First-principles data

Ti4TaN4 (space group I4/m), (100) surface, 10.0 Å film | DFT-HSE06 | average DOS within approximately ±0.2 eV of the Fermi level 0.318 states/eV per atom
GdHg, (110) film, about 13 Å thick, with Lu for the outermost Gd | DFT-r2SCAN | average DOS within approximately ±0.2 eV of the Fermi level 0.790 states/eV per atom | spin polarisation of the electronic states near the Fermi level 21.32 % | highest spin magnetic moment among all atomic sites 7.472 Bohr magnetons
BaAgCuSb$_2$ (space group P4/nmm, No. 129) | HISS | average DOS within approximately ±0.2 eV of the Fermi level 0.304 states/eV per atom
Ti$_6$GeSi$_2$ (space group P$\bar{6}$2m, No. 189) | SG4 | average DOS within approximately ±0.2 eV of the Fermi level 0.623 states/eV per atom
Zr$_2$O (space group P$\bar{3}$m1, No. 164) | DFT (LDA) | average DOS within approximately ±0.2 eV of the Fermi level 0.341 states/eV per atom | Fermi-surface average of v$_F$ 4.612 10⁵ m/s
Ba2CuO3 (space group Immm), (100) surface, 9.4 Å film | DFT-PBEsol | average DOS within approximately ±0.2 eV of the Fermi level 0.262 states/eV per atom
Bi$_3$Te$_4$ (space group R$\bar{3}$m, No. 166), 2D form, number of layers: 1 | r2SCAN+D3(BJ) | average DOS within approximately ±0.2 eV of the Fermi level 0.481 states/eV per atom
RhCoNiAl3 (space group P3m1), (11-20) surface, 8.2 Å film | optB88-vdW | average DOS within approximately ±0.2 eV of the Fermi level 0.429 states/eV per atom | highest spin magnetic moment among all atomic sites 0.001 Bohr magnetons